compound	symmetry	theory	result
Co5Y4Zr	P4/mmm	r²SCAN	partial DOS of Y 4d states at EF per eV and Y atom 0.39; partial DOS of Zr 4d states at EF per eV and Zr atom 0.40; partial DOS of Co 3d states at EF per eV and Co atom 0.21
Ti2Ni2Rh2GaAl	P-4m2	r²SCAN	partial DOS of Ti 3d states at EF per eV and Ti atom 0.39; partial DOS of Ni 3d states at EF per eV and Ni atom 0.30; partial DOS of Rh 4d states at EF per eV and Rh atom 0.18; partial DOS of Ga 4s states at EF per eV and Ga atom 0.004; partial DOS of Ga 4p states at EF per eV and Ga atom 0.16; partial DOS of Al 3p states at EF per eV and Al atom 0.17
CuLaMg4	P-62m	r²SCAN	partial DOS of La 5d states at EF per eV and La atom 1.80; partial DOS of La 4f states at EF per eV and La atom 0.11; partial DOS of Cu 3d states at EF per eV and Cu atom 0.080
AsLaNNi	P4/nmm	r²SCAN	partial DOS of La 5d states at EF per eV and La atom 0.26; partial DOS of La 4f states at EF per eV and La atom 0.078; partial DOS of Ni 3d states at EF per eV and Ni atom 0.57; partial DOS of As 4s states at EF per eV and As atom 0.031; partial DOS of As 4p states at EF per eV and As atom 0.23; partial DOS of N 2p states at EF per eV and N atom 0.089
Al15Cu2La5Pt3	I4mm	r²SCAN	partial DOS of La 5d states at EF per eV and La atom 0.75; partial DOS of La 4f states at EF per eV and La atom 0.080; partial DOS of Pt 5d states at EF per eV and Pt atom 0.21; partial DOS of Cu 3d states at EF per eV and Cu atom 0.064; partial DOS of Al 3p states at EF per eV and Al atom 0.30
Al4Au2GeLa	P4/nmm	r²SCAN	partial DOS of La 5d states at EF per eV and La atom 0.29; partial DOS of La 4f states at EF per eV and La atom 0.12; partial DOS of Au 5d states at EF per eV and Au atom 0.029; partial DOS of Al 3p states at EF per eV and Al atom 0.14; partial DOS of Ge 4s states at EF per eV and Ge atom 0.014; partial DOS of Ge 4p states at EF per eV and Ge atom 0.19
Mo6Nb3TaW2	Immm	r²SCAN	partial DOS of Ta 5d states at EF per eV and Ta atom 0.34; partial DOS of Nb 4d states at EF per eV and Nb atom 0.34; partial DOS of W 5d states at EF per eV and W atom 0.28; partial DOS of Mo 4d states at EF per eV and Mo atom 0.40
Ga3NbTi4	I4/mcm	r²SCAN	partial DOS of Ti 3d states at EF per eV and Ti atom 0.94; partial DOS of Nb 4d states at EF per eV and Nb atom 0.77; partial DOS of Ga 4s states at EF per eV and Ga atom 0.014; partial DOS of Ga 4p states at EF per eV and Ga atom 0.15
Ga3Ge	Pm-3m	r²SCAN	partial DOS of Ga 4s states at EF per eV and Ga atom 0.12; partial DOS of Ga 4p states at EF per eV and Ga atom 0.21; partial DOS of Ge 4s states at EF per eV and Ge atom 0.068; partial DOS of Ge 4p states at EF per eV and Ge atom 0.37
Bi2Cd	I4/mmm	r2SCAN+rVV10	partial DOS of Cd 4d states at EF per eV and Cd atom 0.005; partial DOS of Bi 6s states at EF per eV and Bi atom 0.026; partial DOS of Bi 6p states at EF per eV and Bi atom 0.48
HfFe4P2	P42/mnm	r²SCAN	partial DOS of Hf 5d states at EF per eV and Hf atom 0.35; partial DOS of Fe 3d states at EF per eV and Fe atom 0.74; partial DOS of P 3p states at EF per eV and P atom 0.15
SrY2Ga2	P4/mbm	r²SCAN	partial DOS of Y 4d states at EF per eV and Y atom 0.76; partial DOS of Sr 4d states at EF per eV and Sr atom 0.33; partial DOS of Ga 4s states at EF per eV and Ga atom 0.010; partial DOS of Ga 4p states at EF per eV and Ga atom 0.38
Cd3F12KRb4	Im-3m	r²SCAN	partial DOS of Cd 4d states at EF per eV and Cd atom 0.44; partial DOS of F 2p states at EF per eV and F atom 0.36
CaMgIn	I4/mmm	r²SCAN	partial DOS of Ca 3d states at EF per eV and Ca atom 0.51; partial DOS of In 5s states at EF per eV and In atom 0.020; partial DOS of In 5p states at EF per eV and In atom 0.86
CaCoLi3N3	R-3	r²SCAN	partial DOS of Ca 3d states at EF per eV and Ca atom 0.083; partial DOS of Co 3d states at EF per eV and Co atom 0.65; partial DOS of N 2p states at EF per eV and N atom 0.59
La3Pt4Sc7	C2/m	r²SCAN	partial DOS of La 5d states at EF per eV and La atom 1.36; partial DOS of La 4f states at EF per eV and La atom 0.11; partial DOS of Sc 3d states at EF per eV and Sc atom 1.05; partial DOS of Pt 5d states at EF per eV and Pt atom 0.11